Simulation summary

Task: estimate the HISS result for near-interfacial nitrogen vacancy in the SiO2/GaN(1-100) system (0.6 Å into GaN from interface no. 2, site having 3 Ga and 1 Si atoms as bonding partners) (remark: one site in one model; shallow levels aren't counted; the defect moves or rebonds away from this site; includes a wider rearrangement of the stack).
Answer: preferred charge state in the p-type limit (Fermi level at the GaN VBM) 3 e and stable charge state at the CBM of GaN -1 e